Simulation summary

HISS predicts that a-InGaZnO$_{4}$ with interstitial O (at a site where it rests at charge 0 as a peroxide ion, with O bonded to In at 2.12 Å, In at 2.16 Å, and O bonded to In at 2.11 Å, Fermi level at the conduction band minimum, against ½O2) (remark: a learned potential made the glass; not checked against measurements, and a related check on crystals missed; one site in one model) has an E$_{f}$ (q = 0) of 0.82 eV and an E$_{f}$ (q = -2) of -2.25 eV.

HSE06 ΔSCF on r2SCAN geometries predicts that an O atom (of a hydroxyl; neighbours Zn at 1.97 Å (which has 4 O), Zn at 2.05 Å (4 O), In at 2.31 Å (5 O); H at 0.986 Å; 0.99 Å from the defect) at interstitial H (charge -1; as a hydroxyl; nearest metals Zn at 2.4 Å, Zn at 2.4 Å, Zn at 2.5 Å, Ga at 2.8 Å and In at 3.0 Å) in amorphous indium gallium zinc oxide with an atomic ratio of In:Ga:Zn = 1:1:2 (remark: a learned potential made the glass; it may ionize in a larger cell; metals trap two of the electrons, and in HSE06 such forms are almost never as stable as charge +1; without the cell's charged background, about 0.2 eV higher per unit of positive charge) has a ΔE$_{B}$(O 1s) with respect to the pristine-film O average of 0.97 eV.

HSE06-D3(BJ)//r2SCAN+rVV10 gives the reaction Si4H10(g) → Si2H5* + Si2H5* (dissociative adsorption) at the two atoms of one dimer (bare Ge and bare Ge) on otherwise H-saturated Ge(001)(2×1) (2.56 nm² cell) (remark: not checked against measurements) an adsorption energy prior to reaction, negative for binding of -0.92 eV and a reaction energy with the separated reactants as the zero of energy, to the product of -2.66 eV.

r2SCAN+rVV10 gives the reaction Sr-O + H2O → Sr-OH + H-O of one molecule with one Sr-O bond in a-SrTiO$_{3}$ (at one 2.59 Å bond picked as typical, with the attacked Sr bonded to 7 O, and the leaving O to 1 Ti and 3 Sr at angles of 106°, 110° and 118° to the bond, in the product) (remark: a learned potential made the glass; other bonds change too; the attacked bond doesn't fully break) a partial charge of the attacked strontium from Bader analysis of 1.62 e, a Bader charge on the leaving O atom of -1.38 e, a Bader charge on the O atom of the molecule of -1.37 e and a q$_{Bader}$(transferred H) of 0.63 e.

ωB97X-D3(BJ) predicts that the gas-phase reaction Hf(CH3O)(MeCp)2(CH3) + Si(NH2)4 → Hf(NHSi(NH2)3)(MeCp)2(CH3) + CH3OH (second reactant: a molecular model of an amino group; surface modeled: silicon nitride) has a ΔS$_{rxn}$ at 298 K and 1 bar of -16.4 J/(mol K) and a ZPE correction to ΔH$_{rxn}$ of -0.1 kJ/mol.

rev-vdW-DF2 on r2SCAN+rVV10 geometries gives the reaction Si-H + H2 → Si-H + H2 of one molecule with one Si-H bond in hydrogenated amorphous silicon, with 10% H (modelled as H12Si108) (lowest found in a search over such bonds) (remark: barely checked against measurements; a learned potential made the glass; some cells of the glass have a lower form; probably about 0.2 eV too low, to judge by coupled cluster on molecules; a higher saddle may lie on the way) a reaction barrier measured from the free molecule and the empty glass of 1.78 eV.

DD-PBE0 on r2SCAN geometries predicts that an extra Ru atom in amorphous GeSe2 (mean over cells' lowest sites) (remark: not checked against measurements; a learned potential made the glass; the guest binds to a flaw of the glass in some cells; an electronic state is unsure) has a (+2/+1) charge transition level above the VBM of 0.23 eV, a (+1/0) charge transition level above the VBM of 0.68 eV and a (0/−1) charge transition level above the VBM of 1.44 eV.

DFT-PBEsol gives Nb_6 cluster on 1L-WSe$_{2}$ (lowest form found, unreacted with the surface) (remark: the same calculation in r2SCAN+rVV10 missed its lab check; the program warned about an electronic state) an energy to remove one atom from the cluster as an isolated adatom of 3.87 eV and an E$_{b}$ = (E$_{slab}$ + n E$_{atom}$ − E$_{cluster}$/slab)/n of 5.24 eV.

DFT (r2SCAN) gives an isolated [100] wire in vacuum, 0.44 nm in diameter, of orthorhombic IrSi (Pnma) (6 atoms per repeat, as Ir3Si3) (remark: partly reconstructed from the ideal cut; magnetic here, unlike the bulk, perhaps spuriously) a computed band gap of 0.35 eV.

ωB97M-V//ωB97X-D3(BJ) gives the electron-induced cleavage of a free HfCl(NH$_{2}$) molecule into neutral HfCl, the NH$_{2}$⁺ fragment ion and 2 outgoing electrons (remark: not checked against measurements; the spin-orbit correction may lower a closed shell slightly too much) a thermochemical threshold E$_{th}$(0 K) of 15.65 eV.

PBEsol + harmonic transition-state theory on rescaled RPBE geometries and vibrations predicts that Cl interstitial migration in cubic Ni (Fm$\bar{3}$m) (ferromagnetic) (remark: not checked against measurements; most of the impurity would be trapped at vacancies, so a measured diffusivity would be lower) has a log₁₀ D (D in m²/s) at 100 °C of -15.2, a log₁₀ D (D in m²/s) at 400 °C of -11.2, a log₁₀ D (D in m²/s) at 800 °C of -9.4, an activation energy for diffusion from the Arrhenius slope at 400 °C of 0.65 eV and a log₁₀[D₀/(m² s⁻¹)] at 400 °C of -6.3.

ωB97M-V//r2SCAN+rVV10 predicts that the etch reaction YF3(s) + HNMe2(g) → YF2(NMe2)(g) + HF(g) of crystalline YF$_{3}$ (Pnma) (remark: only r2SCAN+rVV10 has a lab check's verdict) has an energy change of the overall reaction per etched atom of 6.23 eV.

r2SCAN+rVV10 gives the tetragonal polymorph of HfO$_{2}$ (P42/nmc) (clamped to the polar phase's (011) plane at -1% biaxial strain, in its own lowest orientation) (remark: the tetragonal cell is distorted, and is tetragonal only on average) a Z*(Hf), mean of 5.19 e and a Z*(O), mean of -2.59 e.

transition-state theory on optB88-vdW//r2SCAN+rVV10 gives the reaction benzaldehyde → C7H6O* (in which the surface's Si-N bond parts) on amorphous Si3N4 with 4.3 NH2 and 4.3 NH per nm² (1.16 nm² cell, gas at 10 Pa) (remark: r2SCAN+rVV10 missed its lab check on sticking probabilities; its edge-sharing tetrahedra may be unusually reactive; one patch of a glass that a learned potential made; the product can fall back, so it assumes a further step that takes 1 s; the slab has a lower form) a log₁₀ of the net reaction rate per surface site (s⁻¹) at 150 °C, side reactions ignored of -7.2, a log₁₀ of the net reaction rate per surface site (s⁻¹) at 250 °C, side reactions ignored of -6.2, a log₁₀ of the net reaction rate per surface site (s⁻¹) at 350 °C, side reactions ignored of -6.3 and a log₁₀ of the net reaction rate per surface site (s⁻¹) at 450 °C, side reactions ignored of -7.5.

r2SCAN-D4//PBE0-D3(BJ) gives the gas-phase reaction SiMe3(OEt) → SiMe3 + OEt (remark: not checked against measurements) an enthalpy of bond dissociation at 298 K of 455.8 kJ/mol.

RPBE//rev-vdW-DF2 predicts that on Mo(111), the step BHOC(CH$_{3}$)(CHC(CH$_{3}$)(O))(a) → acac(a) + BH(a) (acac: acetylacetonate) (remark: the barrier may be too low, as DFT didn't follow the whole path) has an activation energy (E$_{a}$) relative to the adsorbed reactant state of 0.60 eV.